Crystal, Symmetry, System, Method, Result
NiB2, Pmmn, -, PBEsol, DOS within ~0.2 eV of E_F 0.357 states/eV per atom
alpha-Sn, -, "(111) biaxial strain, ε = +2%", PBEsol, DOS within ~0.2 eV of E_F 0.089 states/eV per atom; E(ε) − E(0) 6.445 meV atom⁻¹; avg. in-plane stress (+ = tension) 1.594 GPa
GdCu2In, Fm-3m, -, PBEsol, DOS within ~0.2 eV of E_F 0.372 states/eV per atom; mean Fermi velocity ⟨v_F⟩ 6.213 10⁵ m/s; spin polarisation near the Fermi level -19.56 %; largest local spin magnetic moment μ_spin 6.824 μB
HfMo, Cmme, lattice parameters set to TiMo values, r2SCAN, DOS within ~0.2 eV of E_F 0.956 states/eV per atom; mean Fermi velocity ⟨v_F⟩ 4.488 10⁵ m/s